{"formula": "Zn₂BeS₂Se", "sg": "P3m1, #156", "xc": "GGA-PBEsol", "electron band mass [m_e]": 0.18}
{"formula": "Al₂GaP₂As", "sg": "P3m1, #156", "case": "biaxial ε∥ = +2%, (0001) plane", "xc": "DFT-LDA", "electron band mass [m_e]": 0.13}
{"formula": "ilmenite-type cadmium metatitanate", "xc": "DFT-LDA", "electron band mass [m_e]": 2.09}
{"formula": "zincblende Si₀.₅Ge₀.₅", "sg": "F-43m, #216", "case": "biaxial ε∥ = -0.5%, (001) plane", "xc": "r²SCAN", "electron band mass [m_e]": 0.26}
{"formula": "rocksalt calcium monoselenide", "sg": "Fm-3m, #225", "xc": "TASK", "electron band mass [m_e]": 0.40}
{"formula": "zincblende zinc monosulfide", "sg": "F-43m, #216", "case": "under an applied pressure of 1.5 GPa", "xc": "GGA-PBEsol", "electron band mass [m_e]": 0.17, "expt.": "ZnS (zincblende, F-43m) at ambient pressure: electron mass 0.34 m_e (average mass at zone centre)"}
{"formula": "half-Heusler HfPtGe", "sg": "F-43m", "case": "+0.8% uniaxial strain along [001]", "xc": "r²SCAN", "remark": "doubtful", "electron band mass [m_e]": 1.01}
{"formula": "Mg₂CaSb₂", "sg": "P-3m1, #164", "xc": "WC", "electron band mass [m_e]": 0.30}
{"formula": "Zn₃S₂Se", "sg": "I-4m2, #119", "xc": "PBEsol+D3(BJ)", "electron band mass [m_e]": 0.14}
{"formula": "ordered AlP₀.₂₅Sb₀.₇₅", "sg": "R3m, #160", "xc": "GGA-PBEsol", "remark": "doubtful: the gap is so narrow that the bands may be inverted", "electron band mass [m_e]": 0.13}
{"formula": "ordered Mg₀.₇₅Zn₀.₂₅O", "sg": "Pm-3m, #221", "case": "biaxial ε∥ = -2%, (001) plane", "xc": "r²SCAN", "electron band mass [m_e]": 0.31}
{"formula": "In2AlSb3", "sg": "Imm2", "xc": "revTPSS", "electron band mass [m_e]": 0.03}